Calculated properties

With r2SCAN+rVV10, we obtain for the (010) surface of Cd2ZnSe3 (Cc) an ionization potential of 5.99 eV.

With DFT (r2SCAN), we obtain for the (001) facet of ordered Sn0.25Ge0.75O2 (Immm) an ionization potential of 7.70 eV.

With DFT (r2SCAN), we obtain for the (111) facet of Ba2AuBi (Fm-3m) an ionization potential of 2.89 eV.

Calculations on the (111) facet of ZrSnO4 (P2/c) with DFT (r2SCAN) yield an ionization potential of 7.20 eV.